Calculated properties

crystal, case, method, remark, result
amorphous Al2O3 with 7.2 OH/nm², "reaction CF3COOH → O2CCF3* + H*, 1.11 nm² supercell", rev-vdW-DF2//r2SCAN+rVV10, r2SCAN+rVV10 missed its lab check on barriers; one patch of a glass that a learned potential made; other bonds change too; the slab has a lower form, activation barrier (from the adsorbed state) 0.06 eV; transition-state energy (relative to the separated reactants) -1.17 eV
"methylated amorphous SiO2 (a model of SiOCH), with 2.8 Si-CH3 and 1.4 OH per nm²", "reaction O-H* + BuCHCH2 → O-(BuCHCH2·H)* (BuCHCH2 = 1-hexene), 1.45 nm² cell", ωB97M-V//r2SCAN+rVV10, r2SCAN+rVV10 missed its lab check on barriers; one patch of a glass that a learned potential made; the slab may have a lower form, activation barrier (from the adsorbed state) 2.03 eV; transition-state energy (relative to the separated reactants) 1.33 eV
clean Si(001)-(2×1) surface, "reaction AsH3(g) → AsH2* + H* (dissociative adsorption) at facing atoms of two dimer rows (bare Si and bare Si), 2.36 nm² surface cell", HSE06-D3(BJ)//r2SCAN+rVV10, "r2SCAN+rVV10 missed its lab check on barriers; a state with two lone dangling bonds may have a lower, spin-polarized form", activation barrier (from the adsorbed state) 0.19 eV; transition-state energy (relative to the separated reactants) -1.01 eV; reverse barrier 1.31 eV
"amorphous Si3N4, surface groups: 4.3 NH2/nm² + 4.3 NH/nm²", "reaction N-H* + Si2Cl6 → N-Si(SiCl3)Cl2* + HCl, 1.16 nm² supercell", ωB97M-V//r2SCAN+rVV10, r2SCAN+rVV10 missed its lab check on barriers; includes a surface proton's move; its edge-sharing tetrahedra may be unusually reactive; one patch of a glass that a learned potential made; the slab has a lower form, activation barrier (from the adsorbed state) 0.82 eV
clean β2(2×4)-reconstructed InAs(001), "reaction AsH3(g) → AsH2* + H* (dissociative adsorption) at the two atoms of one dimer (bare As and bare As), dimer of the uppermost layer, lateral cell area of 2.96 nm²", RPBE//r2SCAN+rVV10, r2SCAN+rVV10 missed its lab check on barriers; the saddle may be that of another motion, activation barrier (from an intermediate) 1.28 eV; transition-state energy (relative to the separated reactants) 1.11 eV; reverse barrier (from an intermediate) 1.34 eV
H-covered 4H-SiC(000-1), "reaction SiHCl(g) + H* → SiH2Cl* (insertion in a surface bond) at a surface C atom, 0.98 nm² cell", ωB97M-V//r2SCAN+rVV10 with a CCSD(T) cluster correction, not checked against measurements, activation barrier (from the adsorbed state) 1.10 eV; transition-state energy (relative to the separated reactants) 0.77 eV; reverse barrier 3.32 eV; overall barrier (largest rise from any state to a later one) 1.10 eV
clean Si(001)-(2×1) surface, "reaction Si2H6(g) → Si2H5* + H* (dissociative adsorption) at neighbouring atoms of two dimers in one row (bare Ge and bare Ge), 2.36 nm² surface cell", r2SCAN+rVV10, "this method missed its lab check on barriers; a state with two lone dangling bonds may have a lower, spin-polarized form", activation barrier (from the adsorbed state) 0.54 eV; transition-state energy (relative to the separated reactants) -0.08 eV; reverse barrier 1.71 eV; overall barrier (largest rise from any state to a later one) 0.54 eV
clean ruthenium (0001) surface, "reaction PC4H11O3* + PC4H10O3* → P2C8H19O5* + H2O* at a full inhibitor layer of butylphosphonic acid (bound by BuPO3H2 → PC4H10O3* + ½ H2; 5.7 per nm²), 1.57 nm² supercell", optB88-vdW//r2SCAN+rVV10, r2SCAN+rVV10 missed its lab check on layers' densities and losses; a lower path may exist; other bonds change too, activation barrier 1.58 eV
clean GaN(11-20), "reaction H2O(g) → OH* + H* (dissociative adsorption; OH goes to the Ga atom and H to the N atom) at two bonded surface atoms (bare Ga and bare N), 1.14 nm² cell", RPBE//r2SCAN+rVV10, r2SCAN+rVV10 missed its lab check on barriers, activation barrier (from the adsorbed state) 1.03 eV; transition-state energy (relative to the separated reactants) 0.10 eV; reverse barrier 1.20 eV
amorphous HfO2 with 6.7 OH/nm², "reaction BuNH2 → C4H10N* + H* (by N-H scission; BuNH2 = butylamine), 1.19 nm² supercell", HSE06-D3(BJ)//r2SCAN+rVV10, r2SCAN+rVV10 missed its lab check on barriers; a lower path may exist; one patch of a glass that a learned potential made, activation barrier (from the adsorbed state) 1.29 eV; transition-state energy (relative to the separated reactants) -0.28 eV
otherwise H-passivated Ge(001) 2×1 strained −3.0% in plane, "reaction Cl* + H* → HCl(g) (recombinative desorption) at neighbouring atoms of two dimers in one row (Ge-Cl and Ge-H), 2.41 nm² surface cell", HSE06-D3(BJ)//r2SCAN+rVV10, r2SCAN+rVV10 missed its lab check on barriers; a lower path may exist; the saddle may be that of another motion, "activation barrier 2.01 eV; reverse barrier (from the adsorbed products) 0.01 eV; overall barrier (largest rise from any state to a later one, desorption included) 2.35 eV"
hydroxylated m-ZrO2(-111) slab carrying 4.5 bridging OH per nm², "reaction C4H9O2* + H2O → C4H10O2 + OH* at a full inhibitor layer of butanal (bound by butanal + H* → C4H9O*; 3.0 per nm²), 1.33 nm² supercell", ωB97M-V//r2SCAN+rVV10, r2SCAN+rVV10 missed its lab check on layers' densities and losses; a higher saddle may lie on the way, activation barrier (from the adsorbed state) 1.43 eV; transition-state energy (relative to the separated reactants) 0.11 eV